Computed values

| Crystal | Space group | Functional | Result |
|---|---|---|---|
| Al6ScBP8 | P3m1 | r²SCAN | formation energy -0.6 eV per atom |
| Tl2Te5 | C2/m | r2SCAN+rVV10 | density of states within about 0.2 eV of the Fermi level 0.056 states/eV per atom |
| Al2Co | Fm-3m | GGA-PBEsol | bulk modulus 126 GPa |
| Zr3Se5Te | R3 | r2SCAN+D3(BJ) | volume 27 Å³ per atom |
| Ni4Pt4CoFe3 | Pmm2 | EAM (force field) | bulk modulus 192 GPa |
| SnGe2Br6 | C2/m | mTASK | onset of strong absorption (10 per μm) 4.106 eV; reflectance at 589 nm 15.42 %; refractive index at 589 nm 2.293; extinction coefficient at 589 nm 0.000; refractive index at 193 nm 2.240; extinction coefficient at 193 nm 1.835 |
| ordered GaP0.4As0.4Sb0.2 | C2 | r²SCAN | longitudinal speed of sound in a polycrystal 5.255 km/s; transverse speed of sound in a polycrystal 3.111 km/s; elastic Debye temperature 362.0 K |
| cubic TaBiBa2O6 | - | MVS | hole mass (harmonic mean over directions) 0.354 m_e |